Calculated properties

- Al(Me-amd)(C2H5)2 adsorbed on Al/Ru-terminated RuAl(110), Me-amd: N,N'-dimethylacetamidinate: rev-vdW-DF2 adsorbate Al–H bond length 2.02 Å, longest C-C bond length in the adsorbate 1.53 Å, longest C-N bond length in the adsorbate 1.48 Å, adsorbate Al–N bond length 2.05 Å